rhombohedral Hf2V3Co [R-3m, no. 166], -2% uniaxial strain parallel to [11-20] | optPBE-vdW | density of states within about 0.2 eV of the Fermi level: 0.879 states/eV per atom | energy relative to the unstrained cell: 2.736 meV/atom | uniaxial stress, positive in tension: -2.624 GPa
tetragonal RbNaMg2Bi2 [P4mm, no. 99] | GGA-PBEsol | formation energy: -0.44 eV per atom
tetragonal BaRhGeSi2 [I4mm, no. 107] | PET-OMat-S (machine-learned potential) (remark: without LO-TO splitting) | highest zone-center phonon frequency: 293 cm⁻¹
monoclinic Fr2Li2Hg2TeSe3 [C2, no. 5] | vdW-DF-cx (remark: doubtful: it includes the strain energy of another functional's geometry) | formation energy: -0.86 eV per atom